Calculated properties

1. amorphous In-Zn oxide (In:Zn = 2:1), O atom (bonded to 4 In; 2.93 Å from the defect) at an O vacancy holding one H (charge -1; as H on metal; the missing O was bonded to 3 In; nearest metals In at 1.7 Å, In at 2.3 Å, In at 2.5 Å, In at 3.0 Å and In at 3.0 Å): r2SCAN (remark: such values missed their lab check; a learned potential made the glass; the structure isn't a minimum in HSE06; it may ionize in a larger cell; metals trap two of the electrons, and in HSE06 such forms are almost never as stable as charge +1) ¹⁷O quadrupole coupling constant (C_Q) -2.84 MHz, quadrupolar asymmetry parameter η$_{Q}$ 0.16
2. ordered Hf$_{0.5}$Zr$_{0.5}$O$_{2}$ in Pc, Zn on the Hf site (Zn$_\text{Hf}$), polar orthorhombic phase, Hf and Zr in alternate (001) planes, charge -1, spin 1/2, about C1 symmetry, nucleus: O with 1 Zn at 2.09 Å, 1 Hf at 2.26 Å and 1 Zr at 2.28 Å, with the most spin: r²SCAN on HSE06 geometries (remark: this charge is never the stable one; in a test radical the isotropic part was over 25% off the all-electron value) isotropic hyperfine parameter a for ¹⁷O -93.9 MHz, ¹⁷O dipolar hyperfine coupling T (A∥ = a$_{iso}$ + 2T) -115 MHz